Calculated properties

AlCpI2 adsorbed on Al-terminated NiAl(100) | detailed balance with unit sticking on optB88-vdW//rev-vdW-DF2 (remark: the same calculation in rev-vdW-DF2 missed its lab check on binding energies; an adsorbate's ring lies on the surface, and has nearly left its metal) | log10 of the desorption rate constant in s⁻¹ (200 °C) -19.4 | log10 of the desorption rate constant in s⁻¹ (300 °C) -12.6 | log10 of the desorption rate constant in s⁻¹ (400 °C) -7.8